{"formula": "Pd₄Te", "sg": "P4̄2₁c", "xc": "PBEsol", "Debye temperature from elastic constants [K]": 221.1}
{"formula": "Ba2SrMg", "sg": "P4/mmm", "xc": "PBEsol", "Debye temperature from elastic constants [K]": 141.7}
{"formula": "Mn₃Fe₅Co", "sg": "Imm2", "xc": "MEAM (force field)", "Debye temperature from elastic constants [K]": 434.3}
{"formula": "SnGe2SiSe4S4", "sg": "P2", "xc": "HSE06", "Debye temperature from elastic constants [K]": 205.7}
{"formula": "LaPtSi₂", "sg": "Cmcm", "xc": "r²SCAN", "Debye temperature from elastic constants [K]": 343.5}
{"formula": "NaBi₂NbO₆", "sg": "P2₁/c", "xc": "PBEsol", "Debye temperature from elastic constants [K]": 324.1}
{"formula": "Ti8Co5Ir3", "sg": "I4/mmm", "xc": "PET-OMat-S (machine-learned potential)", "Debye temperature from elastic constants [K]": 361.6}
{"formula": "Sb₂GeO₅", "sg": "Cmc2₁", "xc": "MACE-MPA-0+D3(BJ) (machine-learned potential)", "Debye temperature from elastic constants [K]": 301.8}
{"formula": "Ba₄Mg₄Ag₄Al₃Ga", "sg": "R3m", "xc": "PET-OMAD-S (machine-learned potential)", "Debye temperature from elastic constants [K]": 196.9}
{"formula": "VZnHgGa", "sg": "Pmmm", "xc": "PET-OMat-S (machine-learned potential)", "Debye temperature from elastic constants [K]": 271.2}
{"formula": "Cs₂PtF₄Cl₂", "sg": "I4/mmm", "xc": "PBEsol", "Debye temperature from elastic constants [K]": 139.7}
{"formula": "Sr₃CaAl₄O₁₀", "sg": "P1", "xc": "rigid-ion Morse (force field)", "Debye temperature from elastic constants [K]": 459.1}
{"formula": "MnFeNiGa", "sg": "F4̄3m", "xc": "PBEsol", "Debye temperature from elastic constants [K]": 469.5}
{"formula": "NaLiBe₂P₂", "sg": "P3̄m1", "xc": "PBEsol", "Debye temperature from elastic constants [K]": 612.8}
{"formula": "K₂NbBr₂I₄", "sg": "C2/m", "xc": "PET-OMAD-S (machine-learned potential)", "Debye temperature from elastic constants [K]": 112.8}
{"formula": "ZrO₂", "sg": "Pbcn", "xc": "r²SCAN", "Debye temperature from elastic constants [K]": 487.6}